DFT results

| crystal | symmetry | system | theory | remark | formation energy relative to that of interstitial B next to a vacancy of Ti [eV] |
|---|---|---|---|---|---|
| TiSi | Pnma, #62 | rearranged defect that replaces one Ti with B | PBEsol | not checked against measurements | -0.43 |